First-principles data

HSE06 predicts that the (110) face of Mn₄CuAl₅ (P4/mmm, no. 123) (5.8 Å film) has a WF of 4.65 eV.
PBEsol predicts that an isolated sheet of W₂O₃I₄ (C2/m, no. 12) (1 layer) has a WF of 4.49 eV.
HISS predicts that In substituting for Zn (site 3 of 3) in Zn7Al (P-6m2) (1 in 21) has a density of electronic states g(E) within roughly 0.4 eV on either side of the Fermi level of 0.201 states/eV per atom.
PBEsol gives Ti5Si (R32) a cell volume per atom of 15.7 Å³/atom.
MACE-MPA-0 (machine-learned potential) gives substitutional calcium on the titanium site in C54 titanium disilicide (1 in 12) a substitution energy E_sub of 2.97 eV.
PBEsol gives a neutral vacant tin site in ordered Sn₀.₂₅Ge₀.₇₅ (Pmm2, no. 25) (32-atom cell) a density of electronic states g(E) within roughly 0.4 eV on either side of the Fermi level of 0.236 states/eV per atom.
PBEsol gives Ag2AlGaCl2Br6 (P1) a directionally averaged hole effective mass (harmonic mean) of 2.215 mₑ and an excess enthalpy over a mechanical mixture of P1 AgGaClBr₃ and P1 AgAlClBr₃ of 0.073 meV atom⁻¹.
HSE06 predicts that the (100) surface of In5PAs4 (Imm2) (6.4 Å film) has a theoretical min. direct gap of 1.298 eV.
OFR2 predicts that the (110) surface of V10Co (C2/m) (7.7 Å film) has a theoretical energy gap of 0.00 eV.
DD-RSH-CAM gives substitutional chlorine on the nitrogen site (site 3 of 3) in Y₂C₃N₆ (C2/m, no. 12) (4.17% Cl) a theoretical maximum gap around the Fermi energy of 4.705 eV and a theoretical gap between the highest occupied and lowest unoccupied levels of 4.705 eV.
r2SCAN+rVV10 predicts that Si substituting for Ga in CrPt9Ga2 (P4/mmm) (1 in 8) has a density of electronic states g(E) within roughly 0.4 eV on either side of the Fermi level of 0.724 states/eV per atom, a DOS spin polarization near EF of 26.40 %, a total magnetic moment per cell of 11.66 μ_B and a highest spin moment of any atom of 3.205 μ_B.
PBEsol predicts that a neutral vacant sulfur site (next to 1 Fe and 3 Ni) in FeCoNi₄S₈ (I4̄m2, no. 119) (28-atom cell, from the pure elements) has a formation energy of 2.61 eV.